Calculated properties

r²SCAN+D3(BJ) run on TaFeTe2 [#156], spin spiral with a rotation angle of 120° finished: density of states within about 0.4 eV of the Fermi level = 0.374 states/eV per atom, largest spin moment on one atom = 1.599 μB
r2SCAN run on LaNi2Ge2 [I4/mmm] finished: density of states within about 0.4 eV of the Fermi level = 0.793 states/eV per atom